Computed values

Calculations on a surface Zr atom (bonded to 6 O, and to O of the adsorbate; 1.2 Å below the adsorbate-free surface's top heavy atom) beside intact adsorbed AlMe2(OiPr) on surface-hydroxylated m-ZrO2(-111) (4.5 OH_br/nm²) (adsorbate coverage of 0.75 per nm²) with r²SCAN+rVV10 (remark: a bond of the surface opens) yield a shortest bond length Zr-O of 2.07 Å, a longest bond length Zr-O of 2.22 Å and a bond length Zr-O (to the adsorbate) of 2.22 Å.